Computed values

Cu diffusion in bulk hcp Ru by RPBE (remark: the same calculation in r2SCAN missed its lab check) => activation energy for migration of the Cu–vacancy pair on Ru sites 1.98 eV
Mo(CO)6 adsorbed on Mo(110) precovered with 4.6 CO per nm², 1.75 nm² cell by optB88-vdW//rev-vdW-DF2 (remark: the same calculation in rev-vdW-DF2 missed its lab check on clean surfaces) => adsorption energy E_ads (negative = bound) -4.25 eV, change in adsorption energy relative to the clean surface (positive = weaker binding) 0.15 eV
amorphous In-Ga-O with In:Ga = 2:1, O atom (bonded to 1 In and 2 Ga; 2.75 Å from the defect) at an O vacancy (charge +2; the missing O was bonded to 1 In and 2 Ga; nearest metals Ga at 2.3 Å, Ga at 2.4 Å, In at 2.4 Å, Ga at 3.1 Å and Ga at 3.1 Å) by r2SCAN (remark: not checked against measurements; a learned potential made the glass; the structure isn't a minimum in HSE06; includes a lasting rearrangement of the glass; without the cell's charged background, about 0.2 eV higher per unit of positive charge; with the core hole its sign may differ) => initial-state ΔBE(O 1s) vs. the O mean in the defect-free film 0.53 eV, O 1s BE shift (initial state only, same atom, defective minus pristine) 0.48 eV
Hf0.5Zr0.5O2:Co (Pca2₁, 3.12% cation-site substitution, 1.56% of O sites vacant for charge balance), stress-free, one quasi-random Zr16Hf15CoO63 cell by r2SCAN+rVV10 (remark: not checked against measurements) => Hill average of the bulk modulus, KH 213 GPa, Hill shear modulus, GH 107 GPa